Simulation summary

Within DFT-r2SCAN, Si on Hf's site next to a vacancy of Hf in monoclinic HfO2 [P21/c] (charge -4, C1 symmetry) is found to have a mean Si–O distance (defect Si to 2 O neighbours) of 1.579 Å and a net integrated spin magnetization of 0 μ_B.